Computed values

Crystal & Symmetry & System & Functional & Remark & Result \\
\hline
monoclinic HfO2 & P21/c & As on Hf's site, charge 0, spin 1/2, about C1 symmetry, nucleus: O with 3 Hf at 2.13 to 2.23 Å and 1 As at 2.28 Å, 2.28 Å from the atom with the most spin & DD-PBE0 on HSE06 geometries & this charge is never the stable one & ¹⁷O isotropic hyperfine coupling constant -40.6 MHz; b(¹⁷O) in A∥ = a + 2b -20.5 MHz; ¹⁷O C$_{Q}$ -2.39 MHz; net unpaired spin inside the atomic Voronoi polyhedron 0.129 electrons \\
rutile tin dioxide & P4$_{2}$/mnm & nitrogen-vacancy pair (N$_{\mathrm{O}}$–V$_{\mathrm{O}}$), charge +2, spin 1/2, about C2v symmetry, nucleus: O with 3 Sn at 1.96 to 2.06 Å, 3.32 Å from the atom with the most spin, mean of 2 alike & DD-PBE0 on HSE06 geometries & - & ¹⁷O isotropic hyperfine coupling constant 0.79 MHz; b(¹⁷O) in A∥ = a + 2b 0.10 MHz; ¹⁷O C$_{Q}$ 6.42 MHz; net unpaired spin inside the atomic Voronoi polyhedron -0.002 electrons \\
α-alumina & - & germanium-hydrogen pair (Ge$_{\mathrm{Al}}$–H$_{\mathrm{i}}$), charge -1, spin 1/2, about C3 symmetry, nucleus: O with 3 Al at 1.83 to 1.91 Å and 1 Ge at 1.95 Å, 1.95 Å from the atom with the most spin, mean of 3 alike & HSE06 & - & ¹⁷O isotropic hyperfine coupling constant -56.5 MHz; b(¹⁷O) in A∥ = a + 2b -11.4 MHz; ¹⁷O C$_{Q}$ 2.55 MHz; η$_{Q}$ 0.40; net unpaired spin inside the atomic Voronoi polyhedron 0.067 electrons; s-orbital spin population in the atom's PAW sphere 0.006 electrons \\
wurtzite zinc oxide & P6$_{3}$mc & antimony substituting for zinc (Sb$_{\mathrm{Zn}}$), charge +2, spin 1/2, about C3v symmetry, nucleus: O with 4 Zn at 1.97 to 2.05 Å, 3.11 Å from the atom with the most spin & r²SCAN on HSE06 geometries & this charge is never the stable one; in a test radical the isotropic part was over 25% off the all-electron value & ¹⁷O isotropic hyperfine coupling constant -11.7 MHz; b(¹⁷O) in A∥ = a + 2b -2.84 MHz \\
Si2N2O & Cmc21 & Cu on Si's site, charge 0, spin 3/2, about C1 symmetry, nucleus: O with 1 Si at 1.60 Å and 1 Cu at 1.81 Å, 1.81 Å from the atom with the most spin & r²SCAN on HSE06 geometries & in a test radical the isotropic part was over 25% off the all-electron value & ¹⁷O isotropic hyperfine coupling constant -17.8 MHz; b(¹⁷O) in A∥ = a + 2b 5.64 MHz \\
bixbyite indium oxide & Ia$\bar{3}$ & lithium substituting for indium (Li$_{\mathrm{In}}$), charge -1, spin 1/2, on the In site with 6 O at a mean 2.19 Å, about C1 symmetry, nucleus: O with 4 In at 2.16 to 2.28 Å, 2.64 Å from the atom with the most spin & PBEsol on HSE06 geometries & this charge is never the stable one & ¹⁷O isotropic hyperfine coupling constant -8.05 MHz; b(¹⁷O) in A∥ = a + 2b -21.8 MHz; ¹⁷O C$_{Q}$ -1.48 MHz; net unpaired spin inside the atomic Voronoi polyhedron 0.135 electrons \\
α-quartz silica & P3$_{2}$21 & aluminum-arsenic pair (Al$_{\mathrm{Si}}$–As$_{\mathrm{Si}}$), charge -1, spin 1/2, about C1 symmetry, nucleus: O with 1 Si at 1.61 Å and 1 As at 1.84 Å, 1.84 Å from the atom with the most spin & r²SCAN on HSE06 geometries & this charge is never the stable one; in a test radical the isotropic part was over 25% off the all-electron value & ¹⁷O isotropic hyperfine coupling constant -144 MHz; b(¹⁷O) in A∥ = a + 2b -37.4 MHz \\
monoclinic zirconia & P2$_{1}$/c & lanthanum substituting for zirconium (La$_{\mathrm{Zr}}$), charge +2, spin 3/2, about C1 symmetry, nucleus: O with 3 Zr at 2.16 to 2.30 Å and 1 O at 2.39 Å, with the most spin & r²SCAN on HSE06 geometries & a lower, rearranged state exists; in a test radical the isotropic part was over 25% off the all-electron value & ¹⁷O isotropic hyperfine coupling constant -27.8 MHz; b(¹⁷O) in A∥ = a + 2b -35.5 MHz \\
HZO & Pc & carbon substituting for oxygen (C$_{\mathrm{O}}$), polar orthorhombic phase, Hf and Zr in alternate (001) planes, charge +3, spin 1/2, on the O site with 2 Hf and 2 Zr at a mean 2.19 Å, about C1 symmetry, nucleus: O with 2 Zr at 2.12 to 2.30 Å and 2 Hf at 2.12 to 2.33 Å, 2.76 Å from the atom with the most spin & HSE06 & - & ¹⁷O isotropic hyperfine coupling constant -12.7 MHz; b(¹⁷O) in A∥ = a + 2b -4.59 MHz; net unpaired spin inside the atomic Voronoi polyhedron 0.032 electrons; s-orbital spin population in the atom's PAW sphere 0.002 electrons; p-orbital spin population in the atom's PAW sphere 0.020 electrons \\
anatase TiO2 & I41/amd & Al on Ti's site, charge +1, spin 1, about Cs symmetry, nucleus: O with 3 Ti at 1.92 to 2.00 Å, 2.78 Å from the atom with the most spin, mean of 2 alike & r²SCAN on HSE06 geometries & a lower, rearranged state exists; in a test radical the isotropic part was over 25% off the all-electron value & ¹⁷O isotropic hyperfine coupling constant -4.36 MHz; b(¹⁷O) in A∥ = a + 2b -3.44 MHz \\
IGZO & P2/m & zinc antisite on the gallium site (Zn$_{\mathrm{Ga}}$), Ga and Zn ordered in rows, charge +1, spin 1, about Cs symmetry, nucleus: O with 1 Ga at 1.93 Å and 2 Zn at 2.05 to 2.08 Å, with the most spin, mean of 2 alike & DD-PBE0 on HSE06 geometries & - & ¹⁷O isotropic hyperfine coupling constant -25.0 MHz; b(¹⁷O) in A∥ = a + 2b -57.1 MHz; ¹⁷O C$_{Q}$ -11.4 MHz; net unpaired spin inside the atomic Voronoi polyhedron 0.740 electrons \\
beta-gallium oxide & C2/m & carbon substituting for oxygen (C$_{\mathrm{O}}$), charge +1, spin 1/2, on the O site with 3 Ga at a mean 1.87 Å, about Cs symmetry, nucleus: O with 4 Ga at 1.83 to 2.10 Å, 2.72 Å from the atom with the most spin, mean of 2 alike & r²SCAN on HSE06 geometries & this charge is never the stable one; in a test radical the isotropic part was over 25% off the all-electron value & ¹⁷O isotropic hyperfine coupling constant -14.7 MHz; b(¹⁷O) in A∥ = a + 2b -7.88 MHz \\
quartz-type germanium dioxide & - & vacancy-hydrogen pair (V$_{\mathrm{O}}$–H$_{\mathrm{i}}$), charge 0, spin 1/2, about C1 symmetry, nucleus: O with 2 Ge at 1.73 to 1.78 Å, 3.97 Å from the atom with the most spin & HSE06 & this charge is never the stable one & ¹⁷O isotropic hyperfine coupling constant -62.7 MHz; b(¹⁷O) in A∥ = a + 2b -10.5 MHz; ¹⁷O C$_{Q}$ -6.94 MHz; η$_{Q}$ 0.55; net unpaired spin inside the atomic Voronoi polyhedron 0.062 electrons; s-orbital spin population in the atom's PAW sphere 0.007 electrons \\
cubic yttrium oxide & - & yttrium monovacancy (V$_{\mathrm{Y}}$), charge +1, spin 1, on the Y site with 6 O at a mean 2.28 Å, about C1 symmetry, nucleus: O with 3 Y at 2.15 to 2.26 Å, 3.29 Å from the atom with the most spin & HSE06 & the state is in doubt & ¹⁷O isotropic hyperfine coupling constant -1.35 MHz; b(¹⁷O) in A∥ = a + 2b -1.71 MHz; ¹⁷O C$_{Q}$ -0.83 MHz; η$_{Q}$ 0.83; net unpaired spin inside the atomic Voronoi polyhedron 0.019 electrons; p-orbital spin population in the atom's PAW sphere 0.018 electrons \\
tetragonal strontium titanate & I4/mcm & vacancy-hydrogen pair (V$_{\mathrm{Sr}}$–H$_{\mathrm{i}}$), charge 0, spin 1/2, about C1 symmetry, nucleus: O with 2 Ti at 1.88 to 1.98 Å and 3 Sr at 2.70 to 2.78 Å, 2.76 Å from the atom with the most spin & HSE06 & this charge is never the stable one; some of the distortion may be the host's own & ¹⁷O isotropic hyperfine coupling constant -6.65 MHz; b(¹⁷O) in A∥ = a + 2b -6.81 MHz; net unpaired spin inside the atomic Voronoi polyhedron 0.038 electrons; s-orbital spin population in the atom's PAW sphere 0.001 electrons; p-orbital spin population in the atom's PAW sphere 0.035 electrons \\
hafnium silicate & I4$_{1}$/amd & nitrogen-vacancy pair (N$_{\mathrm{O}}$–V$_{\mathrm{O}}$), charge +2, spin 1/2, about Cs symmetry, nucleus: O with 1 Si at 1.63 Å and 2 Hf at 2.12 to 2.30 Å, 2.71 Å from the atom with the most spin, mean of 2 alike & PBEsol on HSE06 geometries & - & ¹⁷O isotropic hyperfine coupling constant -11.1 MHz; b(¹⁷O) in A∥ = a + 2b -6.88 MHz; net unpaired spin inside the atomic Voronoi polyhedron 0.042 electrons \\